CuMn7O8 [P4/mmm, No. 123], same cell size and shape as Mg7CuO8
functional: r2SCAN+rVV10
magnetic moment per atom: 2.09 Bohr magnetons per atom

Nb5S2 [I4/mmm, No. 139]
functional: rVV10
atomic volume: 17.9 A^3/atom